Q: What does r2SCAN+rVV10 give for Br-covered NiAl(110) at a coverage of 4.3 Br atoms/nm², starting from the clean surface (simulation cell with a 0.92 nm² cross-section parallel to the surface) (remark: from a provisional projection)?
A: The mean Br-Ni ICOHP (added Br bonded to 1 Al and 2 Ni) is -0.89 eV, the mean Br-Ni bond order ICOBI (added Br bonded to 1 Al and 2 Ni) is 0.16, the mean Br-Al ICOHP (added Br bonded to 1 Al and 2 Ni) is -3.96 eV and the mean Br-Al bond order ICOBI (added Br bonded to 1 Al and 2 Ni) is 0.53.